Within RPBE on rescaled r2SCAN geometries, a free-standing 0.47 nm thick (01-11) film of Ta2N (P-3m1) (6 atomic layers, both faces Ta-terminated and cut 0.18 Å above the next N layer) is found to have a density of states at the Fermi level of 0.650 states/(eV atom). Within r2SCAN on PBEsol geometries, random substitution of aluminum by silicon in RuAl (Pm3̄m) (defect-to-lattice-site ratio 6.1:100, corresponding to 12% of the aluminum positions) is found to have a density of states at the Fermi level of 0.69 states/(eV atom). A freestanding 0.72-nm-thick (100)-oriented thin film of Nb₃Al (Pm3̄n) (5 atomic layers thick, with two Al/Nb-terminated surfaces) was studied in RPBE on rescaled r2SCAN geometries (remark: functionals differ widely on its moments), where its density of states at the Fermi level equals 1.15 states/(eV atom). Within r2SCAN on PBEsol geometries, chemical (antisite) disorder in Zr₄Al₃ (P6/mmm) (LRO parameter 0.01, ordered = 1, random = 0) (remark: the lattice partly rebuilt itself on relaxing; a cell changed shape, which a film might not allow) is found to have a density of states at the Fermi level of 0.75 states/(eV atom) and a total energy per atom referenced to the perfect lattice of 0.264 eV per atom. Within r2SCAN meta-GGA, a freestanding 1.73-nm-thick (111)-oriented thin film of AuAl₂ (Fm3̄m) (slab of 15 atomic layers cleaved to leave Al 0.87 Å above the underlying Au plane on each face) is found to have a density of states at the Fermi level of 0.401 states/(eV atom). Randomly placed Hf atoms on Ti sites in TiSi2 (Fddd) (6.2 per 100 lattice sites, or 19% of the Ti sites) was studied in DFT (PBEsol), where its density of states at the Fermi level equals 0.38 states/(eV atom). Within r2SCAN meta-GGA, a freestanding 0.65-nm-thick (0001)-oriented thin film of Os (P6₃/mmc) (3 atomic planes, ordered array of 7.7 Cl adatoms per nm² on the upper surface) is found to have a density of states at the Fermi energy per conductor atom of 0.613 states/(eV atom). A freestanding [101̄0]-oriented nanowire, 0.74 nm in diameter, of Ni₂Al₃ (P3̄m1) (22 atoms per unit cell, composition Al₁₄Ni₈) was studied in PBEsol on rescaled r2SCAN geometries (remark: partly reconstructed from the ideal cut; a lower structure may have been missed), where its broadened density of states at the Fermi level (E_F in the band gap) equals 0.212 states/(eV atom). Within r2SCAN on rescaled PBEsol geometries, a freestanding 0.68-nm-thick (111)-oriented thin film of Pt (Fm3̄m) (3 atomic planes, ordered array of 7.5 Cl adatoms per nm² on the upper surface) is found to have a density of states at the Fermi energy per conductor atom of 1.52 states/(eV atom). Within r2SCAN meta-GGA, a freestanding [100]-oriented nanowire, 0.78 nm in diameter, of Mo₃Si (Pm3̄n) (16 atoms per unit cell, composition Mo₁₂Si₄) (remark: magnetic here, unlike the bulk, perhaps spuriously) is found to have a density of states at the Fermi level of 0.568 states/(eV atom). Within DFT (PBEsol), random substitution of copper by rhenium in Cu (Fm3̄m) (defect-to-lattice-site ratio 2.9:100) is found to have a density of states at the Fermi level of 0.35 states/(eV atom). Within r2SCAN meta-GGA, a free-standing 1.08 nm diameter [100] nanowire of ScAl (Pm-3m) (16 atoms per repeat, as Al8Sc8) (remark: magnetic here, unlike the bulk, perhaps spuriously; functionals differ widely on its moments; its moments gain little, and may vanish with more k-points) is found to have a density of states at the Fermi level of 0.450 states/(eV atom).